Compound; Symmetry; Functional; Hydrostatic charge constant (dh) [pC/N]; Minimum principal piezoelectric strain coefficient for a field along the polar axis [pC/N]; max. piezoelectric shear coefficient d_shear [pC/N]; max. thickness-shear k² [%]
tetragonal Al2TeS2; #109; r2SCAN+rVV10; 1.4; -2.4; 5.4; 1.1